1. single-silanol-terminated (101) surface of α-cristobalite SiO2 with a hydroxyl density of 4.9 nm⁻², etch step (*O)3Hf(OH) + HF(g) → (*O)3HfF + H2O(g) (HF replacing OH; Hf in place of the reacting Si atom), cell area 1.63 nm²: HSE06-D3(BJ)//r²SCAN+rVV10 calculated gap of the thin slab with its surface states (before the step) 7.62 eV, highest occupied level of the slab (before the step, relative to vacuum) -9.07 eV, lowest unoccupied level of the slab (before the step, relative to vacuum) -1.45 eV, calculated gap of the thin slab with its surface states (after the step, with any gaseous product gone) 7.66 eV, highest occupied level of the slab (after the step, with any gaseous product gone, relative to vacuum) -9.10 eV, lowest unoccupied level of the slab (after the step, with any gaseous product gone, relative to vacuum) -1.44 eV
2. Si(110) with a monolayer of H (one on each outermost Si atom), etch step H2O2(g) → H2O (near the surface, with no covalent bond to it) + O (on the site's own Si and its neighbour Si), with the surface's Si-Si (the named bond) parted (the first reaction of H2O2 near the Si-Si chain bond of (*Si)(*SiH)SiF2; once the site has reacted with 1 HF), cell area 1.25 nm²: HSE06-D3(BJ)//r²SCAN+rVV10 (remark: its k-points omit Γ, so the gap may be too wide) calculated gap of the thin slab with its surface states (before the step) 2.49 eV, highest occupied level of the slab (before the step, relative to vacuum) -5.75 eV, lowest unoccupied level of the slab (before the step, relative to vacuum) -3.26 eV, calculated gap of the thin slab with its surface states (at the transition state) 1.97 eV, calculated gap of the thin slab with its surface states (with the products adsorbed) 2.49 eV
3. amorphous Si3N4 with NH2 and NH surface densities of 4.3 and 4.3 nm⁻², etch step (*N)3SiF + HCl(g) → (*N)2SiClF + *NH (HCl breaking the Si-N back bond), Si site with initial bond lengths Si-F 1.61 Å and Si-N 1.74, 1.74, 1.75 Å, breaking the 1.74 Å bond, 1.16 nm² cell: HSE06-D3(BJ)//r²SCAN+rVV10 (remark: one patch of a glass that a learned potential made; one site of one small amorphous model; the surface is metastable, as it has a lower form) calculated gap of the thin slab with its surface states (before the step) 4.51 eV, highest occupied level of the slab (before the step, relative to vacuum) -5.37 eV, lowest unoccupied level of the slab (before the step, relative to vacuum) -0.86 eV